Compound	Space group	System	Method	Remark	⟨τph-def⁻¹⟩ at 0.5 THz [ns⁻¹]	⟨τph-def⁻¹⟩ at 1 THz [ns⁻¹]	⟨τph-def⁻¹⟩ at 1.5 THz [ns⁻¹]	⟨τph-def⁻¹⟩ at 2 THz [ns⁻¹]	⟨τph-def⁻¹⟩ at 3 THz [ns⁻¹]	⟨τph-def⁻¹⟩ at 4 THz [ns⁻¹]
bixbyite In2O3	Ia-3	Y on In's site, C2-symmetric In site, charge +2, no free-carrier scattering, 1e20 defects/cm³	PBEsol (partly with r2SCAN force constants) + T-matrix and Boltzmann transport	the same calculation in r2SCAN missed its lab check on dopants that give free carriers; the defect's scattering is probably a little low	0.11	1.6	8.3	29	73	72